DFT results

- Li5AuCl6 in C2/m, No. 12: LDA mean bond length between the Au site and its 6 nearest neighbours 2.809 Å